Relaxed structures from a DFT study of the gas-phase oxidative addition Ru(Me-amd)2(CO) + SiH2Cl2 → RuH(Me-amd)2(SiHCl2)(CO); Me-amd: N,N'-dimethylacetamidinate

They can include metastable forms and fragments. Learned potentials proposed many of the starting structures.

A free molecule (9 C, 2 Cl, 20 H, 4 N, 1 O, 1 Ru and 1 Si atoms, singlet), relaxed in ωB97X-D3(BJ):
38
pbc="F F F"
Ru 0.71 0.729 -0.244
C 2.876 -0.057 2.063
H 2.292 0.261 2.945
H 3.496 -0.92 2.355
H 3.553 0.771 1.801
N 2.018 -0.35 0.946
C 1.658 -1.528 0.468
C 2.03 -2.867 1.046
H 2.812 -2.778 1.81
H 1.147 -3.335 1.51
H 2.388 -3.541 0.254
N 0.876 -1.366 -0.593
C 0.061 -2.402 -1.169
H -0.923 -2.49 -0.667
H -0.13 -2.176 -2.23
H 0.545 -3.392 -1.128
C -1.47 -0.22 2.09
H -1.324 0.556 2.859
H -2.515 -0.563 2.13
H -0.814 -1.068 2.34
N -1.091 0.297 0.801
C -1.861 0.619 -0.182
C -3.342 0.439 -0.31
H -3.786 0.038 0.609
H -3.801 1.414 -0.531
H -3.574 -0.245 -1.141
N -1.116 1.217 -1.177
C -1.496 1.055 -2.569
H -2.502 1.462 -2.766
H -0.784 1.612 -3.192
H -1.468 -0.003 -2.88
C 2.083 1.141 -1.43
O 2.934 1.355 -2.167
Cl 1.471 4.391 -0.218
Si -0.02 2.929 -0.62
H -0.203 3.303 -2.034
Cl -1.575 3.662 0.553
H 0.847 2.052 0.666

The reactants' complex (9 C, 2 Cl, 20 H, 4 N, 1 O, 1 Ru and 1 Si atoms, singlet), relaxed in ωB97X-D3(BJ):
38
pbc="F F F"
Ru 0.006 0.22 -0.476
C 1.617 2.825 0.753
H 0.705 3.258 1.192
H 2.473 3.059 1.403
H 1.771 3.295 -0.23
N 1.411 1.409 0.563
C 2.112 0.448 1.031
C 3.386 0.509 1.816
H 3.601 1.521 2.179
H 4.227 0.181 1.185
H 3.323 -0.177 2.673
N 1.508 -0.786 0.681
C 2.445 -1.787 0.161
H 3.086 -1.354 -0.624
H 1.866 -2.604 -0.286
H 3.087 -2.211 0.955
C -2.222 2.493 -1.235
H -1.508 3.169 -1.733
H -2.388 2.881 -0.212
H -3.178 2.564 -1.779
N -1.696 1.157 -1.219
C -2.358 0.023 -1.379
C -3.83 -0.125 -1.646
H -4.347 -0.425 -0.721
H -4.007 -0.906 -2.399
H -4.275 0.812 -2.003
N -1.517 -0.988 -1.214
C -1.895 -2.368 -1.056
H -2.749 -2.641 -1.7
H -2.164 -2.612 -0.011
H -1.049 -3.013 -1.339
C 0.877 0.275 -2.052
O 1.436 0.301 -3.062
Cl -1.011 -0.029 1.794
Si 0.384 -1.635 2.111
H 1.486 -1.422 3.078
H 0.285 -2.785 1.197
Cl -0.898 -2.531 3.604
